[r²SCAN] Cd₅SSe₄ (space group I-4m2) (remark: without LO-TO splitting): highest optical phonon frequency at Γ = 261 cm-1
[AM05] Cu₂CdMg₃ (space group P4/mmm): average DOS within approximately ±0.2 eV of the Fermi level = 0.287 states/eV per atom
[rVV10] PtHfSe₃Te (space group P3m1), (0001) in-plane biaxial strain of -0.75% (remark: without LO-TO splitting): highest optical phonon frequency at Γ = 206 cm-1
[MACE-MPA-0 (machine-learned potential)] LaEr2NC2 (space group P-3m1): volume per atom = 16.7 A^3/atom